DFT results

With hybrid DFT (HSE06), we obtain for TiCoGe (P63/mmc) (on the lattice of MnCoGe) (remark: doubtful) a lowest optical-branch frequency at the BZ center (negative for an imaginary mode) of -138.3 cm⁻¹. With PET-OMat-S (machine-learned potential), we obtain for In3Ga3Sb5As (P3m1) a lowest optical-branch frequency at the BZ center (negative for an imaginary mode) of 23.88 cm⁻¹, an average κL at 300 K of 7.319 W/m·K, an in-plane (⊥ c) lattice thermal conductivity at 300 K of 7.829 W/m·K, a lattice thermal conductivity parallel to c (300 K) of 6.298 W/m·K and an average κL at 300 K (isotopically pure) of 7.370 W/m·K. With DFT (PBEsol), we obtain for NaCuC2 (P4/mmm) (+1% uniaxial strain along [100], other dimensions held) a lowest optical-branch frequency at the BZ center (negative for an imaginary mode) of 92.89 cm⁻¹. Calculations on Au3Cu (Pm-3m) (-3% uniaxial strain along [111]) with DFT (PBEsol) yield a lowest optical-branch frequency at the BZ center (negative for an imaginary mode) of 81.39 cm⁻¹.